First-principles data

crystal  case  functional  remark  result
the reaction CH2NC(CH3)NC* + O* → CHNC(CH3)NC* + OH* on Ru(10-15)  -  r2SCAN+rVV10//rev-vdW-DF2  the same calculation in rev-vdW-DF2 missed its lab check  activation barrier from the separately adsorbed reactants 1.74 eV
pair of neutral Na and Mg atoms in vacuum  in the lowest electronic state located  scalar-relativistic r2SCAN  -  highest occupied orbital energy (0.1 Å apart) -2.52 eV; highest occupied orbital energy (0.125 Å apart) -1.14 eV; highest occupied orbital energy (0.15 Å apart) -2.94 eV; highest occupied orbital energy (0.2 Å apart) -8.98 eV; highest occupied orbital energy (0.25 Å apart) -8.41 eV; highest occupied orbital energy (0.3 Å apart) -7.41 eV
amorphous indium zinc oxide with an atomic In:Zn ratio of 1:5  60 Zn atoms, sample 2, generated by quenching, no defect introduced  LAK on r2SCAN geometries  such values missed their lab check; a learned potential made the glass  mean size of the quadrupole coupling C_Q of ⁶⁷Zn (over all) 19.6 MHz; mean size of the quadrupole coupling C_Q of ⁶⁷Zn (over the 47 bonded to 4 O) 20.0 MHz; mean size of the quadrupole coupling C_Q of ⁶⁷Zn (over the 12 bonded to 5 O) 16.0 MHz
clean silicon (001) 2×1 surface under an equibiaxial in-plane strain of −1.5%  reaction Sn (adatom) + Si (top layer) → Sn (top layer) + Si (adatom) (an adatom's exchange into the top layer), 2.29 nm² supercell  rev-vdW-DF2//r2SCAN+rVV10  not checked against measurements; a bare dimer is flat rather than buckled in some state  reaction energy 0.25 eV